DFT results

one Ca atom on free-standing monolayer 1H-NbS2 with one S vacancy in the upper face, where it lands from below / rev-vdW-DF2 / q_Bader(Ca): 1.46 e / m_Hirshfeld(Ca): 0.00 Bohr magnetons / net spin moment: 0.0 Bohr magnetons / shortest Ca-S distance: 2.58 angstrom / shortest Ca-Nb distance: 3.60 angstrom
non-crystalline In-Ga oxide of metal composition In:Ga = 1:2, O atom (bonded to 2 In and 1 Ga; 2.67 Å from the defect) at interstitial H (charge -1; as a hydroxyl; nearest metals Ga at 2.5 Å, In at 2.6 Å, Ga at 2.8 Å, In at 2.9 Å and Ga at 2.9 Å) / r2SCAN (remark: not checked against measurements; a learned potential made the glass; metals trap two of the electrons, and in HSE06 such forms are almost never as stable as charge +1; includes a lasting rearrangement of the glass; without the cell's charged background, about 0.2 eV higher per unit of positive charge; with the core hole its sign may differ) / initial-state oxygen 1s core-electron binding energy minus its mean value in the film without defects: 0.10 eV / initial-state O 1s core-level binding energy shift relative to the same atom in the defect-free structure: 0.68 eV
zinc-blende aluminum arsenide, Sc_Al center, charge 0, atom: Al with 4 As at 2.45 to 2.46 Å, 4.1 Å from the defect / HSE06 ΔSCF on r2SCAN geometries (remark: such values missed their lab check, which had only other elements; one k-point can split like atoms by about 0.3 eV) / Al 2p core-level binding energy shift from the defect-free crystal: 0.01 eV
a-SiO₂ carrying 2.1 trimethylsilyloxy groups and 2.1 OH per square nanometre, surface Si atom (bonded to O and 2 C, and to O of the adsorbate; 1.2 Å below the adsorbate-free surface's top heavy atom) beside reacted EtCOOH (turned into C4H9O2 (with CH3 from the slab, on Si)), areal coverage of 0.69 per square nanometer / r2SCAN+rVV10 (remark: one small patch, and a learned potential made the glass; the surface is metastable, as it has a lower form; other products may be lower) / d_Si-O: 1.65 angstrom / d_Si-C: 1.85 angstrom / Si(surface)-O(adsorbate) bond distance: 1.64 angstrom
O vacancy near the interface of amorphous Al₂O₃ on single-layer WSe₂, at a depth of 4.8 Å in amorphous Al₂O₃ from interface 1, 3-fold coordinated by Al / HSE06+D3(BJ) (remark: one site in one model; this method missed its lab check) / 27Al isotropic hyperfine interaction at the main spin-bearing atom, charge state +1: 382.8 MHz
neutral hydrolysis in water of the Hf–O bond in the Hf silicate cluster model Hf(OSiH₃)₂(OH)–OSiH₃, hydrolysis in pure water, 3 additional explicit water molecules / LC-ωPBE-D3(BJ)/SMD//B3LYP-D4 (remark: this method missed its lab check; the change with temperature is unreliable; the metal has fewer neighbors than in many solids, so may react far more easily than its film; the metal may hold too few waters; ωB97M-V's barriers on metals are below measured ones; forms with a further bridge, which can be much lower, were left out) / log₁₀(k_TST/s⁻¹) per bond (pure H₂O, 80 °C): 4.4 / log₁₀(k_TST/s⁻¹) per bond (pure H₂O, 160 °C): 5.8
C in Fd-3m, S on C's site next to S on C's site, charge +2, C3v symmetry, atom: the defect's S with the shorter distance to its nearest C, with 3 C and 1 S as neighbours / r2SCAN / largest wavenumber from the one-atom partial Hessian (rest of the lattice frozen): 741 cm⁻¹ / second-highest vibrational wavenumber from the single-atom partial Hessian (all other atoms frozen): 732 cm⁻¹ / Einstein-oscillator wavenumber ν̃_E for one atom vibrating along its axis of smallest force constant in an otherwise rigid lattice: 495 cm⁻¹
monoclinic-phase HfO₂ (1̄11), bare prior to replacing O with 2 F (10.7 per square nanometre), recoil ejection of HfF2 from the surface, HfF₂ with 4 Hf-F bonds to the surface given 10.88 eV of translational energy straight out along the normal, its Hf starting 1.63 Å under the highest atom, single run in a 1.31 nm² cell at 0 K / r2SCAN molecular dynamics (remark: may be off, as the trajectory didn't conserve energy well) / potential energy gained by the system at time 179.97 fs: 5.31 eV